InAlSb2 (R3m), Sb vacancy, site 3a at 0 0 0.62, in the growth that favours it most by r²SCAN+rVV10 with HSE06 band edges (remark: further charges may be stable) -> formation energy with the Fermi level at midgap 1.62 eV
Na$_4$MgTeO$_6$ (C2, monoclinic), Mg on the Na site (Mg$_{Na}$), site 2b at 0 0.16 0.5, in the growth that favours it most by r²SCAN with HSE06 band edges (remark: further charges may be stable) -> formation energy with the Fermi level at midgap -0.47 eV
ordered Ga$_{0.5}$Al$_{0.5}$P (P-4m2, tetragonal), P on the Ga site (P$_{Ga}$), in the growth that favours it most by r²SCAN with HSE06 band edges -> formation energy with the Fermi level at midgap 1.69 eV
SrGa$_2$O$_4$ (strontium gallium oxide) (P2$_1$/c, monoclinic), La at the Sr position (La$_{Sr}$), site 4e at 0.46 0.74 0.15, in the growth that favours it most by r²SCAN with HSE06 band edges -> formation energy with the Fermi level at midgap -0.94 eV